[ωB97M-V/SMD//B3LYP-D4] first intermediate in the aqueous cleavage of the Si-N bond of Si(OSiH3)3-NHSiH3 (a cluster model of silicon oxynitride) by HO2⁻ (keeping its O-O bond), 3 further explicit waters, etchant at 1 mol/L, associative path; at this point: adduct: Si-N Wiberg bond order (bond to the leaving group) = 0.77, intrinsic atomic orbital charge on the central Si = 1.79 e, intrinsic atomic orbital charge on the leaving N = -1.17 e
[PBE0-D3(BJ)/SMD//B3LYP-D4] etch reaction of Ge(OH)3-GeH3 with NH4⁺/HF2⁻ (germanium cluster model, Ge-Ge bond breaking, aqueous), explicit solvation by 3 extra waters, 1 molar etchant in preassociated form, associative channel (remark: this method missed its lab check): Gibbs energy of the reactant complex relative to the separated reactants (25 °C) = 22.9 kJ/mol, Gibbs energy of the first transition state relative to the separated reactants (Ge-F forms and H transfer, 25 °C) = 47.0 kJ/mol, Gibbs energy of the first intermediate relative to the separated reactants (adduct, 25 °C) = 31.1 kJ/mol, Gibbs energy of the second transition state relative to the separated reactants (Ge-Ge breaks, 25 °C) = 144.3 kJ/mol, Gibbs energy of the second intermediate relative to the separated reactants (with the bond broken and a new group on the center, 25 °C) = 135.3 kJ/mol, Gibbs energy of the third transition state relative to the separated reactants (H transfer, 25 °C) = 140.8 kJ/mol
[r²SCAN on r²SCAN+rVV10 geometries] clean TiN(100), C atom (in C4H10Al; bonded to 3 H and C; one of 2 alike) of the adsorbed product of the step AlEt3 → AlEt2* + Et*, adsorbate coverage of 0.86 per nm² (remark: the product may have lower forms; the hole is probably overscreened in this small cell): Bader charge of C (with the core hole, counting its charge) = -1.11 e, adsorbate's gain of Bader electrons with the core hole (which overstates the charge transfer) = 0.67
[DFT-r2SCAN] amorphous mixed oxide of indium, gallium and zinc in the atomic proportions 5:1:6, O atom (bonded to 2 In and 2 Zn; 2.41 Å from the defect) at interstitial H (charge -1; as H on metal; nearest metals Zn at 1.6 Å, Zn at 1.9 Å, In at 2.0 Å, Zn at 2.2 Å and In at 3.4 Å) (remark: such values missed their lab check; a learned potential made the glass; usually not the lowest form at this charge): quadrupole coupling C_Q of ¹⁷O = 2.48 MHz, field-gradient asymmetry η = 0.50